[PBEsol ΔSCF on r2SCAN+rVV10 geometries] clean (100) surface of silicon with p(2×2) ordering of buckled dimers, N atom (bonded to 2 C and Sn; N-C 1.44 to 1.46 Å, N-Sn 2.06 Å; one of 2 alike) of intact adsorbed Sn(NMe2)4, areal coverage of 0.85 per square nanometer (remark: its lab check passed, but had no case like this; at best metastable, as a reacted form is lower): core-level N 1s binding energy (from the vacuum level of the adsorbate-free surface, calibrated to one measured line) = 403.15 eV
[PBEsol on r2SCAN+rVV10 geometries] B1 MgO with 1 substitutional Be on the Mg sublattice per 16-formula-unit supercell, R3m phase, (001) film, biaxial strain of 0%, a ≤ b in pseudocubic notation (remark: not checked against measurements): mean Born effective charge of Mg along a = 1.96 e, mean Born effective charge of Mg along b = 1.96 e, mean Born effective charge of Mg along c = 1.96 e, mean Born effective charge of Be along a = 2.04 e, mean Born effective charge of Be along b = 2.04 e, mean Born effective charge of Be along c = 2.04 e